Calculated properties

We ran PBE0-D3(BJ)//ωB97X-D3(BJ) on the gas-phase oxidative-addition pathway from CuI + CH3CH2I to Cu(C2H5)I2 (remark: the same calculation in ωB97M-V missed its lab check on activation energies; backside and radical paths weren't searched) and found that its TS enthalpy relative to isolated reactants (triplet surface, T = 298 K) is 157.6 kJ/mol.
We ran r2SCAN-D4//ωB97X-D3(BJ) on the gas-phase protolysis Rh(cod)Cp + HBr → Rh(cod)Br + CpH (cod: 1,5-cyclooctadiene) (remark: the same calculation in ωB97M-V missed its lab check on activation energies; the saddle lies below the separated products) and found that its activation enthalpy at 298 K relative to the separated reactants on the singlet surface is 34.2 kJ/mol.
We ran PBE0-D3(BJ)//ωB97X-D3(BJ) on the protolytic elimination of HF from NbF5 + PH3 to form Nb(PH2)F4 in the gas phase (remark: the same calculation in ωB97M-V missed its lab check on activation energies; the saddle lies below the separated products) and found that its activation enthalpy at 298 K relative to the separated reactants on the singlet surface is 104.3 kJ/mol.
When the gas-phase oxidative addition Ru(cymene) + H2S → RuH(cymene)(SH) (cymene: p-cymene) is calculated with ωB97M-V//ωB97X-D3(BJ) (ωB97X-V for some structures) (remark: this method missed its lab check on activation energies; spin-contaminated), the activation enthalpy at 298 K relative to the separated reactants on the singlet surface is -52.1 kJ/mol.
When the gas-phase protolysis SiH(N(CH3)2)3 + CH3SH → SiH(N(CH3)2)2(SCH3) + HN(CH3)2 is calculated with ωB97M-V//ωB97X-D3(BJ) (remark: this method missed its lab check on activation energies; part of the path wasn't followed, so the barrier may be higher), the activation enthalpy at 298 K relative to the separated reactants on the singlet surface is 67.2 kJ/mol.
When the gas-phase abstraction Co(tmeda)Cl2 + CH3 → Co(CH3N(CH2)CH2CH2N(CH3)CH3)Cl2 + CH4 (tmeda: tetramethylethylenediamine) is calculated with PW6B95-D3(BJ)//ωB97X-D3(BJ) (remark: the same calculation in ωB97M-V missed its lab check on activation energies; spin-contaminated), the TS enthalpy relative to isolated reactants (triplet surface, T = 298 K) is 34.8 kJ/mol.
When the protolytic elimination of HCl from ReCl5 + CH3OH to form Re(CH3O)Cl4 in the gas phase is calculated with PBE0-D3(BJ)//ωB97X-D3(BJ) (remark: the same calculation in ωB97M-V missed its lab check on activation energies; strong spin-orbit coupling is left out), the TS enthalpy relative to isolated reactants (triplet surface, T = 298 K) is -4.0 kJ/mol.
We ran r2SCAN-D4//ωB97X-D3(BJ) on the gas-phase abstraction Rh(Me-amd)(CO)2 + NH2 → Rh(CH3NC(CH2)NCH3)(CO)2 + NH3 (Me-amd: N,N'-dimethylacetamidinate) (remark: the same calculation in ωB97M-V missed its lab check on activation energies) and found that its enthalpy of activation at 298 K (doublet pathway, from separated reactants) is 3.4 kJ/mol.
We ran PW6B95-D3(BJ)//ωB97X-D3(BJ) on the gas-phase addition WO2Cl2 + GeH4 → W(GeH3O)(OH)Cl2 (remark: not checked against measurements; strong spin-orbit coupling is left out) and found that its activation enthalpy at 298 K relative to the separated reactants on the singlet surface is 200.5 kJ/mol.
When the homogeneous gas reaction in which TiH3Cl and SiH4 swap ligands to yield TiH4 and SiH3Cl is calculated with PW6B95-D3(BJ)//ωB97X-D3(BJ) (remark: not checked against measurements; the saddle lies below the separated products), the activation enthalpy at 298 K relative to the separated reactants on the singlet surface is 81.2 kJ/mol.
When the gas-phase formation of Hf(SiCl3)F3 and HF from HfF4 and SiHCl3 by silylation is calculated with PW6B95-D3(BJ)//ωB97X-D3(BJ) (remark: not checked against measurements; the saddle lies below the separated products), the activation enthalpy at 298 K relative to the separated reactants on the singlet surface is 191.9 kJ/mol.
We ran PBE0-D3(BJ)//ωB97X-D3(BJ) on the gas-phase ligand exchange Ti(N(CH3)2)3Cp + AlCl3 → Ti(N(CH3)2)3Cl + AlCpCl2 (remark: not checked against measurements; a lower saddle may exist; a far lower saddle may exist) and found that its activation enthalpy at 298 K relative to the separated reactants on the singlet surface is -11.0 kJ/mol.